| crystal | symmetry | case | theory | remark | result |
|---|---|---|---|---|---|
| Si dangling bond (backed by three C) with added SH near the interface of nitrided SiO2 on the polar faces of 4H-SiC | - | 0.7 Å into the 4H-SiC from interface 1, the Si face, (0001), of 4H-SiC against nitrided SiO2 | HISS | one site in one model; the site was built around H, so may be tight; a lower structure may be missing; its depth differs with its charge; not checked against measurements | passivation reaction energy (negative if exothermic) exchanging atoms with orthorhombic S8 and H2 molecules (Fermi level at mid-gap of 4H-SiC) -2.00 eV; passivation reaction energy (negative if exothermic) from H2S, releasing 1/2 H2 (Fermi level at mid-gap of 4H-SiC) -1.50 eV |
| CH3CH2CH2* → CH3CH2CH* + H* step on the (001) face of Al/Cu-terminated η2-CuAl, indexed with b < c < a | - | - | r2SCAN+rVV10//rev-vdW-DF2 | the same calculation in rev-vdW-DF2 missed its lab check; the barrier may be too low, as DFT didn't follow the whole path | activation barrier from the adsorbed reactant 1.84 eV |
| zinc-blende ZnS | F-43m | point defect Al_i | DD-RSH-CAM | the guest may have taken a host atom's site; this charge state isn't settled | distance from the Al atom to its nearest neighbour, S (charge +3) 2.21 Å; distance from the Al atom to its nearest neighbour, S (charge +1) 2.35 Å |
| cubic Y2O3 | Ia-3 | Zr on Y's site next to Zr on Y's site, charge 0, on the Y site with 6 O at 2.25 to 2.33 Å, atom: Zr with 6 O at 2.10 to 2.72 Å, part of the defect | PBEsol ΔSCF on r2SCAN geometries | such values missed their lab check, which had only other elements | core-level Zr 3d binding-energy shift (relative to Zr on Y's site at charge +1) -1.30 eV |
| ZrHfO4 | Pc | La_Zr-C_O pair, polar orthorhombic phase, Hf and Zr in alternate (001) planes, charge 0, spin 1/2, on the O site with 1 Hf and 2 Zr at a mean 2.11 Å, about C1 symmetry, nucleus: La with 7 O at 2.33 to 2.97 Å and 1 C at 2.53 Å, part of the defect, 2.53 Å from the atom with the most spin | DD-PBE0 on HSE06 geometries | - | net spin on the atom (in its Voronoi cell) 0.022 electrons |
| (01-12) InF3 | - | ligand transfer F* + SiBr4 → Br* + SiFBr3, which hands Br to a top In atom (originally bonded to 6 F), 1.17 nm² cell | HSE06-D3(BJ)//r2SCAN+rVV10 | r2SCAN+rVV10 missed its lab check on barriers; a more strongly bound state lies off this path | overall barrier (largest rise from any state to a later one, desorption included) 0.33 eV |
| H-covered AlN(000-1) | - | reaction AlCl3(g) + H* → AlCl2* + HCl(g) (exchange with a surface group; the molecule's Cl atom bonds to the surface group's H atom, and the rest of the molecule stays on the surface) at a surface N atom, H on three top atoms in four, 1.00 nm² cell | r2SCAN+rVV10 | - | zero-point correction to the reaction energy (from the separated reactants to the separated products) -0.12 eV |
| rutile GeO2 | P42/mnm | point defect Cr_Ge, charge +1, spin 1/2, about D2h symmetry, nucleus: Ge with 6 O at 1.86 to 1.92 Å, 3.44 Å from the atom with the most spin, mean of 4 alike | DFT-HSE06 | the isotropic part lacks core polarization | isotropic ⁷³Ge hyperfine coupling a -2.17 MHz; axial ⁷³Ge hyperfine coupling b (A∥ = a + 2b) -0.13 MHz |
| reaction Ru(cyclo[CCHCHCHCH])* → Ru* + cyclo[CCHCHCHCH]* on Ru/Si-terminated CsCl-type RuSi(110) precovered with 14.4 Si per nm² | - | 0.97 nm² cell | rev-vdW-DF2 | this method missed its lab check on clean surfaces' barriers; the surface itself rearranges; the layer rearranges into a higher form than its reference, and a lower one may exist; only an estimate, as no saddle converged | reverse activation barrier from the separately adsorbed products 2.00 eV |
| zircon-type ZrSiO4 | - | V_O-V_O pair, charge -1, spin 1/2, about C2 symmetry, nucleus: O with 1 Si at 1.62 Å and 2 Zr at 2.12 to 2.32 Å, 2.32 Å from the atom with the most spin, mean of 2 alike | DFT-HSE06 | this charge is never the stable one | isotropic ¹⁷O hyperfine coupling a -1.62 MHz; axial ¹⁷O hyperfine coupling b (A∥ = a + 2b) -1.39 MHz; quadrupole coupling eQVzz/h of ¹⁷O -2.89 MHz; field-gradient asymmetry η 0.70; net spin on the atom (in its Voronoi cell) 0.017 electrons; net p spin on the atom (in its PAW sphere) 0.003 electrons |
| a-Ga-Zn-O (cation ratio Ga:Zn = 1:2) | - | Zn atom (with a share of the trapped electrons; neighbours O at 1.94, 1.99 and 2.11 Å; nearest metal Ga at 2.40 Å; 1.74 Å from the defect) at an O vacancy with one H 3.8 Å away (charge -1; as H on metal; the missing O was bonded to 2 Ga and 1 Zn; the metals nearest to the vacant site are Zn at 1.7 Å, Ga at 1.8 Å, Zn at 2.1 Å, Zn at 2.4 Å and Zn at 2.8 Å) | LAK on r2SCAN geometries | such values missed their lab check; a learned potential made the glass; metals trap two of the electrons, and in HSE06 such forms are almost never as stable as charge +1 | quadrupole coupling C_Q of ⁶⁷Zn 18.9 MHz; field-gradient asymmetry η 0.83 |
| the aqueous cleavage of the Si-O bond of Si(OH)3-OH by OH⁻ | - | 1 further explicit water, etchant at 1 mol/L, associative path | r2SCAN-D4/SMD//B3LYP-D4 | this method missed its lab check; with so few waters the barrier may be far off | Gibbs energy barrier at 25 °C (largest rise from the reactants or any minimum reached first) 49.1 kJ/mol; log10 of the Eyring rate per bond in s⁻¹ (25 °C, 1 mol/L of etchant) 4.2 |
| 4H-SiC | P63mc | Ir on Si's site, 4H polytype, charge 0, spin 1/2, on the hexagonal site of Si, about Cs symmetry, nucleus: Si with 4 C at 1.86 to 1.88 Å, 3.11 Å from the atom with the most spin, mean of 2 alike | DD-PBE0 on HSE06 geometries | the isotropic part lacks core polarization | isotropic ²⁹Si hyperfine coupling a -22.0 MHz; axial ²⁹Si hyperfine coupling b (A∥ = a + 2b) -1.38 MHz |
| α-In2Se3-type Al2SSe2 QL, atomic order S-Al-Se-Al-Se (bottom first) | - | the polar form is the one with its fourfold metal below, uniform polarization reversal at fixed lattice, starting with the fourfold metal below and sixfold above, s is the path length over all atoms | r2SCAN+rVV10 | not checked against measurements | energy relative to the start at s = 2.44 Å 131.3 meV per 5-atom cell; energy relative to the start at s = 2.75 Å 140.0 meV per 5-atom cell; energy relative to the start at s = 3.07 Å 147.2 meV per 5-atom cell; energy relative to the start at s = 3.49 Å 134.3 meV per 5-atom cell; energy relative to the start at s = 3.95 Å 97.0 meV per 5-atom cell; energy relative to the start at s = 4.3 Å 69.1 meV per 5-atom cell |
| a-In-Ga-O (cation ratio In:Ga = 1:1) | - | In atom (bonded to 4 O; to 5 O without the defect; 2.20 Å from the defect) at an O vacancy holding one H (charge +1; as H on metal; the missing O was bonded to 2 In and 1 Ga; nearest metals Ga at 1.7 Å, In at 2.2 Å, In at 2.3 Å, In at 3.6 Å and In at 3.7 Å) | LAK on r2SCAN geometries | such values missed their lab check, which had only other elements; a learned potential made the glass | quadrupole coupling C_Q of ¹¹⁵In 264 MHz |
| cleavage of SiH2Cl2* into SiHCl2* + H* on a TaSi2(10-12) slab terminated by Si and pre-covered by 7.9 CH3O per nm² | - | 1.53 nm² cell | r2SCAN+rVV10//rev-vdW-DF2 | the same calculation in rev-vdW-DF2 missed its lab check on clean surfaces' barriers; the layer has a lower arrangement that the search missed; the surface itself rearranges; counts from the reactant's rearranged layer; the top may be too high, as its layer is in a higher form than the reactant's; the search may have missed a lower arrangement of the layer; may include a further rebuilding of the surface; the barrier may be too low, as DFT didn't follow the whole path | energy of the transition state relative to the gas-phase reactant 0.35 eV |
| reaction Al(N(CH3)2)2(Me-amd)* → Al(N(CH3)2)2* + Me-amd* on Al-terminated NiAl(100) | - | Me-amd: N,N'-dimethylacetamidinate | optB88-vdW//rev-vdW-DF2 | the same calculation in rev-vdW-DF2 missed its lab check; the barrier may be far too high, as the path may not begin at the reactant's lowest pose | activation barrier from the adsorbed reactant 0.68 eV; energy of the transition state relative to the gas-phase reactant -3.48 eV |
| hexagonal La2O3 | P-3m1 | N_O-Al_La pair, in its lowest form at each charge | DFT-HSE06 | the supercell may bias an open shell's anisotropy; its two charges lie on unlike sites or axes; not checked against measurements | transition level above the valence band top at a hydrostatic volume change of -1.5% (+4/+2) 1.836 eV; transition level above the valence band top at a hydrostatic volume change of +1.5% (+4/+2) 1.949 eV; transition level above the valence band top at -2% biaxial strain in the (001) plane (+4/+2) 1.642 eV; transition level above the valence band top at +2% biaxial strain in the (001) plane (+4/+2) 2.027 eV; transition level above the valence band top at -1% strain under uniaxial stress along [100] in the most favourable orientation (+4/+2) 1.825 eV; transition level above the valence band top at +1% strain under uniaxial stress along [100] in the most favourable orientation (+4/+2) 1.867 eV |
| I-doped CdTe (F-43m, 9.0×10²⁰ cm⁻³, 6.25% of Te sites substituted) | - | periodic array of neutral dopants, at the undoped r2SCAN+rVV10 lattice, no spin-orbit coupling | HSE06 on r2SCAN geometries | not checked against measurements | number of free electrons per dopant 1; computed band gap of the undoped host 1.541 eV |
| W | Im-3m | kink in the step along [-111] on the (211) surface, unreconstructed, from the vicinal (15 5 8) surface with kinks 8.2 Å apart and terraces 10.7 Å wide | DFT-PBEsol | - | lowering of the kink energy by relaxation 107 meV; number of missing neighbours per kink (within 3.28 Å, beyond the straight step's) 0.67 |
| GaP | - | Zn_Ga-Cd_Ga pair, in its lowest form at each charge | DFT-HSE06 | the pair may not be bound; not checked against measurements | transition level above valence band (-1/-2) 0.51 eV; pressure coefficient of the transition level's height above the valence band (-1/-2) 3 meV/GPa; pressure coefficient of the transition level's depth below the conduction band (-1/-2) -23 meV/GPa |
| SiH3CH3 adsorbed on Si-terminated NiSi2(111) precovered with 9.5 Cl per nm² | - | 1.15 nm² cell | RPBE//rev-vdW-DF2 | the same calculation in rev-vdW-DF2 missed its lab check on clean surfaces; the surface itself rearranges | adsorption energy (negative if bound) 0.12 eV; change in adsorption energy from the clean surface (positive if weaker) -0.02 eV |
| reaction SiCl4* → SiCl3* + Cl* on Ni/Si-terminated NiSi(111) with 1.9 dmap (1-dimethylamino-2-propoxide) per nm² preadsorbed | - | 1.54 nm² cell, dmap: 1-dimethylamino-2-propoxide | optB88-vdW//rev-vdW-DF2 | the same calculation in rev-vdW-DF2 missed its lab check on clean surfaces' barriers; the layer has a lower arrangement that the search missed; DFT didn't follow the whole path; the clean surface's cell may differ in width | energy of the transition state less that on the clean surface, both relative to the gas -0.29 eV |
| near-interface O vacancy with incorporated H in the HfO2/Ge(001) stack | - | 0.4 Å into the amorphous HfO2 from interface 1, the upper (001) face of Ge against HfO2 | DFT-HSE06 | one site in one model | net spin moment (charge state 0) 1 μB; length of the H atom's shortest bond, to Ge (charge state 0) 1.542 Å; intrinsic atomic orbital (IAO) charge of the H atom (charge state 0) -0.10 e; largest Hirshfeld spin of one atom, on Ge (charge state 0) 0.41 μB |
| Ru(0001) slab with H adatoms in threefold fcc sites at full monolayer coverage | - | C atom (in C8H22N2Si; bonded to N and 3 C; C-N 1.48 Å, C-C 1.53 Å) of reacted SiH2(NHtBu)2 (turned into C8H23N2Si (with H from the slab, on Ru)), coverage 0.63 per nm² | PBEsol ΔSCF on r2SCAN+rVV10 geometries | its lab check passed, but had no case like this; other products may be lower; the hole is probably overscreened in this small cell; a charge-transfer final state, so the main line may lie higher | core-level C 1s binding energy (from the Fermi level, calibrated to one measured line) 286.67 eV |
| reaction Mo((CH3)3CN)2(NH)* → Mo((CH3)3CNH)((CH3)3CN)N* on Mo/N-terminated β-Mo2N(001) | - | - | RPBE//rev-vdW-DF2 | - | activation barrier from the adsorbed reactant 1.54 eV |
| bare CoSi2(111), ending in a Si-Co-Si trilayer | - | W atom (bonded to O and 4 Cl, and to Si and Co of the surface) of intact adsorbed WOCl4, coverage 0.91 per nm² | r2SCAN ΔSCF on r2SCAN+rVV10 geometries | not checked against measurements; partly dissociated, with a bond stretched by over 18%; at best metastable, as a reacted form is lower; less sure for a transition metal in a compound | core-level W 4f7/2 binding-energy shift (relative to W bonded to O and 4 Cl in gaseous WOCl4, after adding the adsorbate-free surface's work function) -5.18 eV; initial-state part of the W 4f7/2 shift (relative to W bonded to O and 4 Cl in gaseous WOCl4, after adding the adsorbate-free surface's work function) -1.63 eV; final-state (screening) part of the W 4f7/2 shift (relative to W bonded to O and 4 Cl in gaseous WOCl4, after adding the adsorbate-free surface's work function) -3.55 eV |
| aqueous Si-N scission with HF as the etching species (SiF3-N(CH3)SiH3 cluster for SiCN) | - | 3 further explicit waters, etchant at 1 mol/L, associative path | PBE0-D3(BJ)/SMD//B3LYP-D4 | this method missed its lab check; the change with temperature is unreliable; ωB97M-V's Si-N barriers are far below those from measured etch rates | log10 of the Eyring rate per bond in s⁻¹ (80 °C, 1 mol/L of etchant) 5.8 |
| substoichiometric polar Pca2_1 HfO2 with uncompensated oxygen vacancies occupying 1.56% of the O sublattice | - | (001) film at 0% biaxial strain, Hf32O63 cell, uniform polarization reversal with the polar and spacer layers swapping roles | HSE06 on r2SCAN+rVV10 geometries | not checked against measurements | switching barrier 80.8 meV per formula unit |
| ZrSi2 | Cmcm | F interstitial migration, in the fastest direction, along [100], under 1 bar each of HF and H2, as if the solution stayed dilute and no compound formed | r2SCAN+rVV10 + harmonic transition-state theory on rescaled r2SCAN geometries and vibrations | not checked against measurements | log10 of the permeability in atoms/(m s) (100 °C) -14.8; log10 of the permeability in atoms/(m s) (400 °C) -0.2; log10 of the permeability in atoms/(m s) (800 °C) 6.6 |
| In-Ga-Zn oxide (amorphous, 3:2:1 metal atomic ratio) | - | O atom (bonded to 1 In and 2 Ga; 2.99 Å from the defect) at an O vacancy holding one H (charge +1; as H on metal; the missing O was bonded to 1 In, 1 Ga and 1 Zn; nearest metals Ga at 1.8 Å, Zn at 1.9 Å, In at 2.3 Å, Ga at 3.2 Å and Ga at 3.5 Å) | DFT-r2SCAN | not checked against measurements; a learned potential made the glass; without the cell's charged background, about 0.2 eV higher per unit of positive charge; with the core hole its sign may differ | initial-state O 1s binding-energy shift (relative to its element's mean in the defect-free film) 0.39 eV; initial-state O 1s binding-energy shift (relative to the same atom without the defect) 0.09 eV |
| Mg substituting for Ti at the (131) twin boundary in C54 TiSi2 | - | one solute atom per 0.73 nm², with a the shortest axis and c the longest | DFT-r2SCAN | not checked against measurements; may depend strongly on the coverage | Rice-Wang change in the work of separation per solute atom (negative if embrittling) (solute at its most stable site on either fracture surface) -1.80 eV; change in the work of separation per area (solute at its most stable site on either fracture surface) -0.39 J/m²; free-surface segregation energy from a substitutional site in bulk TiSi2 (negative if bound) (solute at its most stable site on either fracture surface) -2.30 eV |